DFT results

Task: estimate the r²SCAN result for Fe3GaC (R-3m).
Answer: unscreened Drude plasma energy 1.92 eV, energy of the lowest plasmon mode 16.90 eV, solar absorptance of an opaque sample 51 %, visible light transmission (VLT) through a 10 nm film 30 %, hyperbolic bandwidth 0.00 eV and average interband dielectric loss factor ε″ over the 800–2500 nm band 29